Computed values

According to hybrid DFT (HSE06), LaPtSiN [P4/nmm] has a computed energy gap of 0.00 eV.